When Na2Ge2Se5 (P2_1/c) is calculated with PBEsol, the bulk modulus is 13 GPa.
We ran PBEsol on Mg6TiS8 (Fm-3m) and found that its bulk modulus is 69 GPa.